Simulation summary

Cu (Fm-3m, No. 225), Co-S complex formed by replacing two Cu atoms with one Co and one S, 108-site supercell
functional: PBEsol on rescaled r2SCAN geometries
remark: the same calculation in r2SCAN missed its lab check on indium's pairs in Cu and Ag
binding energy (most stable structure identified, positive for attraction and negative for repulsion): 0.190 eV

Mo (Im-3m, No. 229), substitutional-interstitial Cu-B pair (Cu on the Mo site), 108-site supercell, 1.87 Å apart, sharing no host neighbours, B beside 5 Mo
functional: DFT-r2SCAN
remark: not checked against measurements; the interaction reaches far, so further shells and periodic images may matter
binding energy (positive for attraction): 1.052 eV